Formula	Space group	Theory	Result
Tb3NTe3	P21/c, no. 14	r²SCAN+rVV10	elastic tensor component C11 95.6 GPa; elastic tensor component C12 28.9 GPa; elastic tensor component C13 48.7 GPa; elastic tensor component C22 88.7 GPa; elastic tensor component C23 41.2 GPa; elastic tensor component C33 77.0 GPa
Ti2Nb3Pd	P-1, no. 2	r2SCAN	elastic tensor component C24 -0.9 GPa; elastic tensor component C25 1.9 GPa; elastic tensor component C26 4.8 GPa; elastic tensor component C34 0.7 GPa; elastic tensor component C35 -0.3 GPa; elastic tensor component C36 -4.5 GPa
Y6CSe3S2	C2/m, no. 12	r2SCAN	elastic tensor component C46 22.5 GPa
Sc4CoNi2Pd	R-3m, no. 166	r2SCAN	elastic tensor component C11 180 GPa; elastic tensor component C12 76.7 GPa; elastic tensor component C13 76.2 GPa; elastic tensor component C33 181 GPa; elastic tensor component C44 53.0 GPa; elastic tensor component C14 -1.3 GPa
Na2P2S6	P21/m, no. 11	r2SCAN	elastic tensor component C46 0.5 GPa
FeVO4·H2O	P-1, no. 2	r²SCAN+U	elastic tensor component C44 36.6 GPa; elastic tensor component C55 28.7 GPa; elastic tensor component C66 53.6 GPa; elastic tensor component C14 -4.2 GPa; elastic tensor component C15 -5.2 GPa; elastic tensor component C16 0.5 GPa
C14H8Se2	P21/c, no. 14	r²SCAN+rVV10	elastic tensor component C11 33.8 GPa; elastic tensor component C12 6.1 GPa; elastic tensor component C13 6.2 GPa; elastic tensor component C22 14.8 GPa; elastic tensor component C23 10.3 GPa; elastic tensor component C33 12.5 GPa
BaIr2Ga9	P6/mmm	r2SCAN	elastic tensor component C11 171 GPa; elastic tensor component C12 84.8 GPa; elastic tensor component C13 44.8 GPa; elastic tensor component C33 128 GPa; elastic tensor component C44 54.6 GPa
Sr2NCl	R-3m, no. 166	r2SCAN	elastic tensor component C11 103 GPa; elastic tensor component C12 31.6 GPa; elastic tensor component C13 28.9 GPa; elastic tensor component C33 94.0 GPa; elastic tensor component C44 30.8 GPa; elastic tensor component C14 6.7 GPa
Zr2NiAl	P-1, no. 2	r2SCAN	elastic tensor component C11 173 GPa; elastic tensor component C12 96.9 GPa; elastic tensor component C13 92.0 GPa; elastic tensor component C22 208 GPa; elastic tensor component C23 81.2 GPa; elastic tensor component C33 201 GPa
Ni2Pt3Zn4	C2/m, no. 12	r2SCAN	elastic tensor component C46 -3.8 GPa
NbPd4Cu	C2/m, no. 12	r2SCAN	elastic tensor component C44 98.8 GPa; elastic tensor component C55 57.7 GPa; elastic tensor component C66 101 GPa; elastic tensor component C15 -4.5 GPa; elastic tensor component C25 9.8 GPa; elastic tensor component C35 -15.3 GPa
ScZrInGa	P4mm, no. 99	r2SCAN	elastic tensor component C11 118 GPa; elastic tensor component C12 77.7 GPa; elastic tensor component C13 70.8 GPa; elastic tensor component C33 136 GPa; elastic tensor component C44 70.3 GPa; elastic tensor component C66 37.0 GPa
LiMo2O5(AsO4)	Pmmn	r2SCAN	elastic tensor component C11 128 GPa; elastic tensor component C12 33.7 GPa; elastic tensor component C13 33.6 GPa; elastic tensor component C22 155 GPa; elastic tensor component C23 28.4 GPa; elastic tensor component C33 74.3 GPa
Ho6CoBi2	P-62m	r²SCAN+rVV10	elastic tensor component C11 98.1 GPa; elastic tensor component C12 60.1 GPa; elastic tensor component C13 41.0 GPa; elastic tensor component C33 95.8 GPa; elastic tensor component C44 47.6 GPa
Al2SeS2	I41md, no. 109	r²SCAN+rVV10	elastic tensor component C11 81.6 GPa; elastic tensor component C12 11.9 GPa; elastic tensor component C13 15.8 GPa; elastic tensor component C33 56.7 GPa; elastic tensor component C44 25.1 GPa; elastic tensor component C66 13.1 GPa